{"formula": "KTaO₃ (potassium tantalate)", "sg": "R3̄", "xc": "MS2", "remark": "doubtful: it includes the strain energy of another functional's geometry", "energy relative to the Pm-3m structure [meV/atom]": 33.53}